1. cesium cadmium tin telluride Cs2Cd2SnTe4 [C2/m], (010) face, 7.0 Å thick film: r2SCAN+SOC (remark: doubtful: it includes the strain energy of another functional's geometry) surface energy γ 0.33 J m-2
2. CdHg4Se4Te(100) slab [I-4m2], 4.4 Å thick film: SCAN+rVV10 (remark: doubtful: it includes the strain energy of another functional's geometry) surface energy γ 0.24 J m-2
3. intermetallic Mg3Ir2CuIn3(10-10) slab [P-62m], 19.8 Å thick film: HSE06 (remark: doubtful: it includes the strain energy of another functional's geometry) surface energy γ 1.31 J m-2
4. intermetallic CoSn4(100) slab [P4/nbm], 12.4 Å thick film: LDA (remark: doubtful: it includes the strain energy of another functional's geometry) surface energy γ 1.02 J m-2
5. ZnGePAs(010) slab [Cc], 3.9 Å thick film: HSE06 surface energy γ 0.59 J m-2
6. iron cobalt silicide Fe2Co5Si [Pbam], (100) face, 12.0 Å thick film: HSE06 (remark: doubtful: it includes the strain energy of another functional's geometry) surface energy γ 2.05 J m-2
7. tantalum molybdenum carbide Ta4MoC4 [I4/m], (100) face, 6.9 Å thick film: PBEsol surface energy γ 2.98 J m-2
8. scandium vanadium antimonide ScVSb [Pnma], (001) face, 12.6 Å thick film: HSE06 (remark: doubtful: it includes the strain energy of another functional's geometry) surface energy γ 1.71 J m-2
9. intermetallic Au3In5Sn(100) slab [Imm2], 9.2 Å thick film: r2SCAN surface energy γ 0.64 J m-2
10. scandium rhodium aluminum silicide Sc3RhAl3Si2 [P-62m], (10-10) face, 11.4 Å thick film: vdW-DF3-opt2 (remark: doubtful: it includes the strain energy of another functional's geometry) surface energy γ 1.70 J m-2
11. intermetallic Sc5RhGa4(110) slab [P4/mmm], 9.3 Å thick film: HSE12 (remark: doubtful: it includes the strain energy of another functional's geometry) surface energy γ 1.34 J m-2
12. intermetallic MnPd3Al4(110) slab [P4/mmm], 10.5 Å thick film: MACE-MPA-0 (machine-learned potential) surface energy γ 1.25 J m-2
13. VCr2Mn [F-43m], (110) surface, 10.0 Å film: r2SCAN (remark: doubtful: the run may have ended in a false, metastable or unconverged electronic or spin state) surface energy γ 3.19 J m-2
14. CrNi5 [P4/mmm], (110) surface, 3.5 Å film: PBEsol surface energy γ 2.75 J m-2
15. Pt(110) slab [I4/mmm], 21.3 Å thick film: MEAM (force field) surface energy γ 1.14 J m-2 [expt.: Pt (phase not stated): mean surface energy 2.28 J/m² (at melting point)]
16. cobalt gallium germanide Co5Ga4Ge [P4/mmm], (110) face, 8.0 Å thick film: MACE-MPA-0 (machine-learned potential) surface energy γ 1.27 J m-2